hybrid DFT (HSE06) predicts that a neutral selenium-site vacancy (VSe) (next to 4 Zn) in HgZn₃S₃Se (R3m) (48-atom simulation cell, with respect to the elemental phases) has a defect formation energy of 3.88 eV.